With r²SCAN+rVV10, we obtain for GeBi₄Te₇ [P-3m1, trigonal] ((0001) in-plane biaxial strain of -3%) a strain normal to the (0001) plane of 3.244 %. Calculations on Y3CuSnS7 [P63] (+1% biaxial strain in the (0001) plane) with DFT-r2SCAN yield a strain normal to the (0001) plane of -1.209 %. Calculations on hafnium ditelluride [P6₃mc, hexagonal] ((0001) in-plane biaxial strain of +1%) with r²SCAN+rVV10 yield a strain normal to the (0001) plane of -0.574 %. With DFT-r2SCAN, we obtain for cadmium cyanamide [R-3m, rhombohedral] ((0001) in-plane biaxial strain of -1%) a strain normal to the (0001) plane of 0.596 %. With DFT-r2SCAN, we obtain for GaAl2N3 [P63mc] (-0.5% biaxial strain in the (0001) plane) a strain normal to the (0001) plane of 0.257 %. With DFT-HSE06, we obtain for RbAlPH [P6₃mc, hexagonal] ((0001) in-plane biaxial strain of -3%) a strain normal to the (0001) plane of 2.064 %. Calculations on TiMo₃S₂Se₆ [P3m1, trigonal] ((0001) in-plane biaxial strain of -3%) with r²SCAN+D3(BJ) yield a strain normal to the (0001) plane of 1.278 %. Calculations on WSTe [R3m, rhombohedral] ((0001) in-plane biaxial strain of -1%) with r²SCAN+D3(BJ) yield a strain normal to the (0001) plane of 0.581 %. Calculations on NbMoSe₃Te [P3m1, trigonal] ((0001) in-plane biaxial strain of -1%) with r²SCAN+D3(BJ) yield a strain normal to the (0001) plane of 0.452 %. With DFT-r2SCAN, we obtain for Mn₆N [P-31m, trigonal] ((0001) in-plane biaxial strain of -0.8%) a strain normal to the (0001) plane of 0.700 %. With DFT-r2SCAN, we obtain for Hg₃Zn₅S₅Se₃ [P3m1, trigonal] ((0001) in-plane biaxial strain of +1.2%) a strain normal to the (0001) plane of -0.833 %. Calculations on KNaBa₂Br₆ [R3, rhombohedral] ((0001) in-plane biaxial strain of -1.5%) with DFT-r2SCAN yield a strain normal to the (0001) plane of 2.170 %. Calculations on Sr₂NiCuSb₂ [P-6m2, hexagonal] ((0001) in-plane biaxial strain of +2.4%) with DFT-r2SCAN yield a strain normal to the (0001) plane of -1.721 %. With DFT-r2SCAN, we obtain for SnSi₃ [R-3m, rhombohedral] ((0001) in-plane biaxial strain of -3%) a strain normal to the (0001) plane of 1.383 %. With DFT-r2SCAN, we obtain for CrHfAs2 [P-3m1] (+2% biaxial strain in the (0001) plane) a strain normal to the (0001) plane of -1.468 %. Calculations on HfSnS₄ [P3m1, trigonal] ((0001) in-plane biaxial strain of +0.75%) with r²SCAN+D3(BJ) yield a strain normal to the (0001) plane of -0.410 %.